{"compound": "tetragonal Ti3TaIr2", "space_group": "P4/mmm", "method": "r2SCAN meta-GGA", "Ir quadrupolar coupling magnitude [MHz]": 374, "highest zero-field quadrupole resonance frequency of the Ir nuclei [MHz]": 187}
{"compound": "cubic BaAuGa", "space_group": "P2_13", "method": "r2SCAN meta-GGA", "Au quadrupolar coupling magnitude [MHz]": 521, "highest zero-field quadrupole resonance frequency of the Au nuclei [MHz]": 261}
{"compound": "monoclinic La6Ir2AuTe3", "space_group": "C2/m", "method": "r²SCAN+rVV10", "Au quadrupolar coupling magnitude [MHz]": 81.7, "highest zero-field quadrupole resonance frequency of the Au nuclei [MHz]": 42.9}
{"compound": "orthorhombic KIrTeO6", "space_group": "Imma", "method": "r2SCAN meta-GGA", "Ir quadrupolar coupling magnitude [MHz]": 601, "highest zero-field quadrupole resonance frequency of the Ir nuclei [MHz]": 303}
{"compound": "Na3Sc2IrO6", "space_group": "C2/m", "method": "r2SCAN meta-GGA", "Ir quadrupolar coupling magnitude [MHz]": 118, "highest zero-field quadrupole resonance frequency of the Ir nuclei [MHz]": 58.8}
{"compound": "orthorhombic La2IrIn", "space_group": "Cmcm", "method": "r2SCAN meta-GGA", "Ir quadrupolar coupling magnitude [MHz]": 979, "highest zero-field quadrupole resonance frequency of the Ir nuclei [MHz]": 491}
{"compound": "triclinic Sr2NiIrO6", "space_group": "P1", "method": "r²SCAN+U", "Ir quadrupolar coupling magnitude [MHz]": 29.4, "highest zero-field quadrupole resonance frequency of the Ir nuclei [MHz]": 15.4}
{"compound": "rhombohedral BaHg(SeO3)2", "space_group": "R-3", "method": "r2SCAN meta-GGA", "Hg quadrupolar coupling magnitude [MHz]": 40.7, "highest zero-field quadrupole resonance frequency of the Hg nuclei [MHz]": 20.4}
{"compound": "orthorhombic MnCu4Au", "space_group": "Cmmm", "method": "r2SCAN meta-GGA", "Au quadrupolar coupling magnitude [MHz]": 35.0, "highest zero-field quadrupole resonance frequency of the Au nuclei [MHz]": 18.5}
{"compound": "orthorhombic NaAuThSe3", "space_group": "Cmcm", "method": "r²SCAN+rVV10", "Au quadrupolar coupling magnitude [MHz]": 123, "highest zero-field quadrupole resonance frequency of the Au nuclei [MHz]": 65.5}
{"compound": "ZrIrPtCu", "space_group": "Pmmm", "method": "r2SCAN meta-GGA", "Ir quadrupolar coupling magnitude [MHz]": 373, "highest zero-field quadrupole resonance frequency of the Ir nuclei [MHz]": 202, "electric field gradient Vzz at Pt [×10²¹ V/m²]": 21.8, "asymmetry parameter of the electric field gradient at Pt": 0.05}
{"compound": "cubic BaIrP", "space_group": "P2_13", "method": "r2SCAN meta-GGA", "Ir quadrupolar coupling magnitude [MHz]": 697, "highest zero-field quadrupole resonance frequency of the Ir nuclei [MHz]": 349}
{"compound": "monoclinic LiBa3IrO6", "space_group": "C2/c", "method": "r2SCAN meta-GGA", "Ir quadrupolar coupling magnitude [MHz]": 389, "highest zero-field quadrupole resonance frequency of the Ir nuclei [MHz]": 196}
{"compound": "Ba2NiAu", "space_group": "Amm2", "method": "r2SCAN meta-GGA", "Au quadrupolar coupling magnitude [MHz]": 270, "highest zero-field quadrupole resonance frequency of the Au nuclei [MHz]": 152}
{"compound": "MgIr2Sn", "space_group": "P4/mmm", "method": "r2SCAN meta-GGA", "Ir quadrupolar coupling magnitude [MHz]": 348, "highest zero-field quadrupole resonance frequency of the Ir nuclei [MHz]": 182}
{"compound": "orthorhombic LaAuIn", "space_group": "Pnma", "method": "r2SCAN meta-GGA", "Au quadrupolar coupling magnitude [MHz]": 195, "highest zero-field quadrupole resonance frequency of the Au nuclei [MHz]": 99.2}